rhombohedral Cs₂NaPd₃IrTe₆ (R-3m, #166), temperature: 300, bands: hse06, carriers: holes, doping: 19 / phonons at Γ and the response to a field (r2SCAN+rVV10) / static permittivity, as AMSET was given it 13.0 / polar phonon's effective energy 12 meV
monoclinic lanthanum bismuth telluride LaBi₃Te₆ (C2/m, #12), temperature: 900, bands: hse06, carriers: electrons, doping: 19 / phonons at Γ and the response to a field (r2SCAN) / static permittivity, as AMSET was given it 40.8 / polar phonon's effective energy 16 meV
orthorhombic Sr2Ge (Pnma) / phonons at Γ and the response to a field (r2SCAN) / static permittivity, as AMSET was given it 25.0 / polar phonon's effective energy 17 meV
chalcopyrite ZnSiSb₂, temperature: 600, bands: hse06, carriers: electrons, doping: 19 / phonons at Γ and the response to a field (r2SCAN) / static permittivity, as AMSET was given it 15.2 / polar phonon's effective energy 26 meV
tetragonal Ag₂AlBO₄ (I-4, #82) / phonons at Γ and the response to a field (r2SCAN) / static permittivity, as AMSET was given it 10.1 / polar phonon's effective energy 51 meV
orthorhombic sodium copper antimonide NaCuSb₂ (Pna2₁, #33), temperature: 900, bands: hse06, carriers: electrons, doping: 19 / phonons at Γ and the response to a field (r2SCAN) / static permittivity, as AMSET was given it 19.5 / polar phonon's effective energy 12 meV
β-V₂O₅, temperature: 900, bands: hse06, carriers: electrons, doping: 19 / phonons at Γ and the response to a field (r2SCAN+rVV10) / static permittivity, as AMSET was given it 28.9 / polar phonon's effective energy 82 meV
monoclinic Te₂Se (P2/c, #13), temperature: 300, bands: hse06, carriers: holes, doping: 19 / phonons at Γ and the response to a field (r2SCAN) / static permittivity, as AMSET was given it 12.2 / polar phonon's effective energy 12 meV
triclinic CsInSb₃As (P1, #1), temperature: 600, bands: hse06, carriers: electrons, doping: 19 / phonons at Γ and the response to a field (r2SCAN+rVV10) / static permittivity, as AMSET was given it 12.1 / polar phonon's effective energy 11 meV
zinc-blende GaAs (F-43m) / phonons at Γ and the response to a field (r2SCAN) / static permittivity, as AMSET was given it 13.6 / polar phonon's effective energy 36 meV
monoclinic Au₂SbAsTe₂ (Cc, #9), temperature: 600, bands: hse06, carriers: electrons, doping: 19 / phonons at Γ and the response to a field (r2SCAN+rVV10) / static permittivity, as AMSET was given it 38.6 / polar phonon's effective energy 13 meV
Cu2MgGeTe4 (I-42m), temperature: 600, bands: hse06, carriers: electrons, doping: 19 / phonons at Γ and the response to a field (r2SCAN) / static permittivity, as AMSET was given it 14.2 / polar phonon's effective energy 28 meV